Computed values

Q: What does GGA-PBEsol give for GeLa$_{2}$Li$_{2}$Si$_{2}$ [Cmc2$_{1}$, orthorhombic]?
A: The enthalpy of mixing ΔH$_{mix}$ from the Cmcm end members Li$_{2}$La$_{2}$Ge$_{3}$ and Li$_{2}$La$_{2}$Si$_{3}$ is 16.47 meV per atom.